Simulation summary

a 4-atom In cluster on bare rutile TiO2(110), lowest form found, unreacted with the surface | PBEsol (remark: the same calculation in r2SCAN+rVV10 missed its lab check; a larger cell may hold a lower, longer shape; depends on the slab's thickness) | −E_form per atom of the adsorbed cluster, relative to isolated adatoms (positive = stable): -0.37 eV | E_bind per atom, free-atom reference (positive = stable): 2.32 eV | E_frag (2 + 2 atoms, fragments adsorbed): -0.69 eV
Mn_2 on α-cristobalite SiO2(101) with 4.9 F/nm², lowest form found, unreacted with the surface | r2SCAN+rVV10 (remark: this method missed its lab check; rests on an intact structure that is metastable against reacting with the surface) | −E_form per atom of the adsorbed cluster, relative to isolated adatoms (positive = stable): 0.54 eV | reaction energy for cluster(N) → cluster(N−1) + isolated adatom, all adsorbed: 1.07 eV | E_bind per atom, free-atom reference (positive = stable): 0.69 eV
a 6-atom Ta cluster on bare β-Si3N4(0001), lowest form found, unreacted with the surface | r2SCAN+rVV10 (remark: this method missed its lab check; the intact adatom is only metastable; rests on an intact structure that is metastable against reacting with the surface; the surface is metastable, as it has a lower form; the flat form isn't level) | −E_form per atom of the adsorbed cluster, relative to isolated adatoms (positive = stable): -1.01 eV
W_2 on bare Si(100)-p(2×2) with tilted (buckled) dimers, lowest form found, unreacted with the surface | PBEsol (remark: the same calculation in r2SCAN+rVV10 missed its lab check; may include a change of the surface itself; the intact adatom is only metastable; rests on an intact structure that is metastable against reacting with the surface) | −E_form per atom of the adsorbed cluster, relative to isolated adatoms (positive = stable): 0.23 eV | reaction energy for cluster(N) → cluster(N−1) + isolated adatom, all adsorbed: 0.46 eV
cluster of 5 copper atoms on hydroxylated monoclinic HfO2(-111) with terminal and bridging OH densities of 2.3 and 2.3 per nm², lowest form found, unreacted with the surface | r2SCAN+rVV10 (remark: this method missed its lab check; the flat form isn't level) | −E_form per atom of the adsorbed cluster, relative to isolated adatoms (positive = stable): 1.14 eV | reaction energy for cluster(N) → cluster(N−1) + isolated adatom, all adsorbed: 0.86 eV